First-principles data

Cd$_{3}$Zn$_{3}$S$_{2}$Te$_{3}$Se in Pm was studied in DFT-PBEsol, where its average volume per atom equals 26.7 Å³/atom.
Within PET-MAD-S 1.6 (machine-learned potential), the (0001) surface plane of NbGe$_{2}$ in P6$_{4}$22 (9.0 Å film) is found to have an E$_{surf}$ of 1.79 J/m^2.